First-principles data

| Compound | Space group | Method | Remark | Enthalpy of formation [eV/atom] |
|---|---|---|---|---|
| Ni2BiCuIn8 | P422 | r2SCAN | - | 0.0 |
| cubic barium tantalum oxide BaTaO3 | Pm-3m, #221 | r2SCAN | - | -3.2 |
| tetragonal Cu2AuAl intermetallic | P4/mmm, #123 | AM05 | - | -0.2 |
| cubic chromium cobalt telluride CrCo3Te4 | P-43m, #215 | MACE-MPA-0 (machine-learned potential) | - | 0.0 |
| Y2Pt5Si2 | P4/mmm | PBEsol | - | -1.1 |
| Zr2Ru3CoSi2Ge | Amm2 | HSE06 | - | -0.7 |
| rhombohedral scandium zinc mercury nitride Sc6ZnHgN2 | R32, #155 | PET-OMat-S (machine-learned potential) | - | -1.1 |
| HfV2Ta6C6 | Immm | r2SCAN | - | -0.6 |
| orthorhombic niobium titanium vanadium oxide Nb2TiVO8 | Cmmm, #65 | PBEsol | - | -2.7 |
| Co2Si3Ge | Pn-3m | r2SCAN | - | -0.3 |
| orthorhombic mercury zinc tin antimonide HgZnSn2Sb4 | Aem2, #39 | r2SCAN | - | 0.0 |
| orthorhombic Co2Cu4AgTi intermetallic | Pmm2, #25 | r2SCAN | doubtful: it includes the strain energy of another functional's geometry | 0.1 |
| rhombohedral magnesium scandium hafnium oxide MgSc2HfO6 | R-3, #148 | SevenNet-l3i5 (machine-learned potential) | - | -3.3 |
| NiCo3Ag3Cu | P-4m2 | LAK | doubtful: it includes the strain energy of another functional's geometry | 0.5 |
| Ba2Au3Al4As | P-4m2 | PET-MAD-S 1.6 (machine-learned potential) | - | -0.7 |
| double perovskite NbLaCa2O6 | - | PBEsol | - | -3.2 |
| tetragonal Hf4CB | I41md, #109 | r2SCAN+rVV10 | - | -0.5 |
| Au2CdGeS3Se | Cm | SCAN | doubtful: it includes the strain energy of another functional's geometry | -0.3 |
| tetragonal hafnium tungsten oxide HfWO4 | I-4m2, #119 | r2SCAN | - | -2.7 |
| Pb2HfSe4 | I4/mmm | HSE06 | - | -0.8 |
| monoclinic PNO2Cl6 | C2/m, #12 | rev-vdW-DF2 | - | -0.4 |
| monoclinic SnGeSSe | P2/m, #10 | MS-B86bl | - | -0.2 |
| rhombohedral HgSbP | R3m, #160 | PBEsol | - | 0.1 |
| Rh2NiCu5 | C2/m | PBEsol | - | 0.1 |